DFT results

Task: estimate the RPBE//r2SCAN+rVV10 result for the reaction O-Si(SiCl3)Cl2* + OH → O-Si(SiCl3)Cl(OH)* + Cl (ligand's substitution by a radical; following O-H* + Si2Cl6 → O-Si(SiCl3)Cl2* + HCl; the grafted Si is bonded to one O of the surface; SiCl3 = trichlorosilyl) on α-cristobalite SiO2(101) with a single-silanol density of 4.9 nm⁻² (A_cell = 1.63 nm²) (remark: not checked against measurements; a barrierless path may exist).
Answer: E(TS) − E(adsorbed reactants) 0.04 eV, barrier height measured from the separated reactants 0.06 eV, ΔE‡_rev (adsorbed products → TS) 0.72 eV and overall activation energy (maximum energy increase from any state to any later state, including desorption) 0.06 eV